DFT results

Compound & Symmetry & Case & Theory & Remark & Result \\
\hline
the reaction O2* → 2 O* on Ru(10-15) precovered with 2.4 Me-amd per nm² & - & 1.69 nm² cell, Me-amd: N,N'-dimethylacetamidinate & RPBE//rev-vdW-DF2 & the clean surface's cell may differ in width & change in apparent activation energy relative to the clean surface, both measured from the gas phase 1.45 eV \\
aqueous cleavage of the Si-Si bond of SiH(OSiH3)2-SiH3 (a cluster model of silicon's native oxide) by HF2⁻ with NH4⁺ & - & 3 additional explicit water molecules, 1 M preassociated etchant, associative pathway & r²SCAN-D4/SMD//B3LYP-D4 & this method missed its lab check; the change with temperature is unreliable; B3LYP-D4 and ωB97M-V disagree, so the saddle may be misplaced & log10(k_Eyring/s⁻¹) per bond at 80 °C with 1 mol/L pre-associated etchant 0.7 \\
prereaction complex for gas-phase formation of Ti(NH2)2Cl2 and HCl from Ti(NH2)Cl3 and NH3 by protonolysis & - & spin singlet & ωB97M-V//ωB97X-D3(BJ) & not checked against measurements & relative enthalpy at 298 K (vs. separated reactants) -65.0 kJ/mol \\
Mo3Al & Pm-3n, #223 & boron interstitial, B2H6 and H2 partial pressures of 1 bar each, compound formation neglected & r²SCAN+rVV10 on rescaled r²SCAN geometries & not checked against measurements & common logarithm of the equilibrium B-to-host atom ratio in solid solution at 100 °C -26.4; common logarithm of the equilibrium B-to-host atom ratio in solid solution at 400 °C -12.1; common logarithm of the equilibrium B-to-host atom ratio in solid solution at 800 °C -5.3 \\